Calculated properties

| Formula | Space group | System | Theory | Remark | Result |
|---|---|---|---|---|---|
| hydroxylated MgO(111) surface with 13.1 bridging OH groups per nm² | - | O atom (in ClMoO2; bonded to Mo; accepting an H bond from O; one of 2 alike) of the adsorbed product of the step O-H* + MoO2Cl2 → O-MoO2Cl* + HCl, surface coverage 1.09 nm⁻² | r2SCAN on r2SCAN+rVV10 geometries | the product may have lower forms; less sure, as electrons probably drifted into a level that the hole pulls down | q_Bader(O) with the core hole (hole charge included) -0.55 e; screening electrons gained by the adsorbate with the core hole (Bader count, which overstates charge transfer) 0.35 |
| α-quartz silica | #154 | defect pair of a Mg-for-Si substitution and a Mg-for-Si substitution, charge 0, atom: O with 2 O at 1.41 to 1.52 Å, part of the defect | r2SCAN meta-GGA | - | ground-state Bader charge of O -0.07 e |